Simulation summary

Compound	Case	Method	Remark	Principal ¹⁷⁷Hf hyperfine value (smallest in size) [MHz]	Principal ¹⁷⁷Hf hyperfine value (middle in size) [MHz]	Principal ¹⁷⁷Hf hyperfine value (largest in size) [MHz]
ferroelectric orthorhombic hafnium dioxide	O monovacancy, charge -1, spin 1/2, on the O site with 4 Hf at a mean 2.18 Å, about C1 symmetry, nucleus: Hf with 6 O at 2.08 to 2.40 Å, with the most spin	HSE06	hardly checked against measurements for such a metal; the electron may be partly the host's own; the orbital term is left out, and may be large; the isotropic part lacks core polarization	-0.42	-9.76	-18.2